According to DFT (LDA), Ti8CN (Fm-3m) has a DOS near EF (about ±0.2 eV) of 1.256 states/eV per atom.

At the DFT (PBEsol) level, Fe4Ga3 (I4/mmm) (in the unit cell of Fe4Al3) shows a DOS near EF (about ±0.2 eV) of 0.616 states/eV per atom, a DOS spin polarization near EF of -15.56 % and a largest local magnetic moment (spin contribution) of 2.166 μ_B.

At the DFT (PBEsol) level, Sr2NiCuAs2 (P-6m2) (on the lattice of Sr2NiCuP2) shows a DOS near EF (about ±0.2 eV) of 0.345 states/eV per atom, a Drude plasma energy ħω_p averaged over directions of 3.558 eV, a ħω_p,ab of 4.351 eV, a ⟨ρλ⟩ (orientational average) of 25.44 10⁻¹⁶ Ω m² and an ab-plane ρ × λ of 17.26 10⁻¹⁶ Ω m².

At the SCAN level, Ni3ZnC (Pm-3m) (under biaxial strain of +1.6% in the (001) plane, other dimensions fixed) shows a DOS near EF (about ±0.2 eV) of 0.928 states/eV per atom.

At the DFT (r2SCAN) level, InHfSb (P4/nmm) shows a DOS near EF (about ±0.2 eV) of 0.300 states/eV per atom.

At the DFT (LDA) level, NbTa2Mo5 (I4/mmm) shows a DOS near EF (about ±0.2 eV) of 0.508 states/eV per atom.

At the DFT (LDA) level, Y3AsBi2 (P-3m1) (on the lattice of Y3PBi2) shows a DOS near EF (about ±0.2 eV) of 0.190 states/eV per atom.

At the DFT (PBEsol) level, IrPdNi2Si2 (P4mm) shows a DOS near EF (about ±0.2 eV) of 0.357 states/eV per atom, a G_VRH of 76.97 GPa, a Young's modulus (Voigt–Reuss–Hill average) of 208.5 GPa, an elastic stiffness constant C11 of 286.7 GPa, an elastic stiffness constant C12 of 224.5 GPa and an elastic stiffness constant C13 of 184.9 GPa.

In experiments on VPt3 (phase not stated), the ordered moment is 1 μB (for V, 1.7 K, atomically ordered). According to optB88-vdW, TiAl3-type VPt3 has a DOS near EF (about ±0.2 eV) of 0.934 states/eV per atom, a mean Fermi velocity ⟨vF⟩ of 3.096 10⁵ m/s, a DOS spin polarization near EF of 30.34 % and a largest local magnetic moment (spin contribution) of 0.658 μ_B.

According to DFT (LDA), TaVPd2 (P4mm) has a DOS near EF (about ±0.2 eV) of 0.889 states/eV per atom and a mean Fermi velocity ⟨vF⟩ of 2.889 10⁵ m/s.

At the DFT (PBEsol) level, TiVN (P4/nmm) shows a DOS near EF (about ±0.2 eV) of 0.464 states/eV per atom, a G_VRH of 137.2 GPa, a Young's modulus (Voigt–Reuss–Hill average) of 346.6 GPa, an elastic stiffness constant C11 of 402.1 GPa, an elastic stiffness constant C12 of 187.3 GPa and an elastic stiffness constant C13 of 143.2 GPa.

At the SCAN level, Hf2ZnGa (P4/mmm) shows a DOS near EF (about ±0.2 eV) of 0.686 states/eV per atom and a mean Fermi velocity ⟨vF⟩ of 3.888 10⁵ m/s.